Computed values

N12 run on hexagonal PtNi3Ge2 (P-6m2) finished: formation energy from the elements = -0.40 eV atom⁻¹
r2SCAN+rVV10 run on tetragonal In2PbF4 (I4/mmm) finished: formation energy from the elements = -2.18 eV atom⁻¹
DFT-r2SCAN run on tetragonal MnPt7Si2 (I4/mmm) (remark: doubtful: it includes the strain energy of another functional's geometry) finished: formation energy from the elements = -0.68 eV atom⁻¹
N12 run on monoclinic Ge2S3Se (Pm) (remark: doubtful: it includes the strain energy of another functional's geometry) finished: formation energy from the elements = -0.17 eV atom⁻¹